At the DFT-PBEsol level, In5N3As2 (I-4m2, #119) shows a K_0 of 86 GPa.